Computed values

| crystal | case | theory | remark | highest harmonic wavenumber of H [cm-1] | Bader charge of H [e] |
|---|---|---|---|---|---|
| interstitial H in amorphous Ga-Sn oxide (Ga:Sn = 1:1) | charge -1, with H bonded to Sn at 1.72 Å, and 2.50 Å from the nearest O | r²SCAN | a learned potential made the glass; this method's wavenumbers just missed their lab check | 1841 | -0.33 |